DFT results

[r²SCAN] Ir5 P5 Ta4 (No. 82), external pressure of 4 GPa (remark: doubtful): hole conductivity effective mass (directional harmonic mean) = 2.319 mₑ
[GGA-PBEsol] Al1 K1 Mg2 Te4 (No. 121) (remark: doubtful: it relaxed to a cell whose proportions differ from the given one's by over 8%): hole conductivity effective mass (directional harmonic mean) = 0.524 mₑ
[non-SCC DFTB+LJ (tight binding)] molybdenum trisulphide (MoS3) (No. 62), (001) biaxial strain, ε = +1.2% (remark: doubtful): hole conductivity effective mass (directional harmonic mean) = 2.635 mₑ
[GGA-PBEsol] O8 S1 Se1 Te2 (No. 8), -1.6% uniaxial strain parallel to [100] (remark: doubtful): hole conductivity effective mass (directional harmonic mean) = 2.632 mₑ
[GGA-PBEsol] Au2 Hf1 K2 Te4 (No. 21): hole conductivity effective mass (directional harmonic mean) = 0.524 mₑ, median ħω of optical transitions = 3.066 eV
[r2SCAN+rVV10] montroydite (HgO) (Pnma): hole conductivity effective mass (directional harmonic mean) = 1.221 mₑ
[r²SCAN] As3 Be4 Na1 (No. 123): hole conductivity effective mass (directional harmonic mean) = 0.300 mₑ
[rev-vdW-DF2] As6 Ga7 P1 (No. 160): hole conductivity effective mass (directional harmonic mean) = 0.075 mₑ
[r²SCAN] tetragonal calcium titanium oxide perovskite, +1.5% uniaxial strain parallel to [110] (remark: doubtful): hole conductivity effective mass (directional harmonic mean) = 1.962 mₑ
[r²SCAN] Ag1 Ba1 Hf1 K1 S4 (No. 112): hole conductivity effective mass (directional harmonic mean) = 1.557 mₑ, median ħω of optical transitions = 5.967 eV
[r²SCAN] barium monoaluminate (BaAl2O4) (No. 182) (remark: doubtful): hole conductivity effective mass (directional harmonic mean) = 3.174 mₑ
[GLLB-SC] Cd1 Mg1 S2 (No. 156): hole conductivity effective mass (directional harmonic mean) = 0.637 mₑ